Simulation summary

formula & symmetry & theory & result \\
\hline
NbMn4Cd & F-43m & GGA-PBEsol & density of states within about 0.2 eV of the Fermi level 1.237 states/eV per atom; spin polarisation near the Fermi level 49.85 %; shear modulus (Hill average) 51.49 GPa; Young's modulus (Hill average) 143.3 GPa; elastic constant C11 316.6 GPa; elastic constant C12 171.7 GPa \\
La2InTe & P4/mmm & GGA-PBEsol & density of states within about 0.2 eV of the Fermi level 0.791 states/eV per atom; mean Fermi velocity 3.382 10⁵ m/s; elastic constant C11 71.99 GPa; elastic constant C12 73.31 GPa; elastic constant C13 12.39 GPa; elastic constant C33 135.8 GPa \\
Sc$_{4}$Ir$_{2}$Au & No. 166 & HISS & density of states within about 0.2 eV of the Fermi level 0.414 states/eV per atom \\
TiPdAl & P63/mmc & HSE & density of states within about 0.2 eV of the Fermi level 0.497 states/eV per atom \\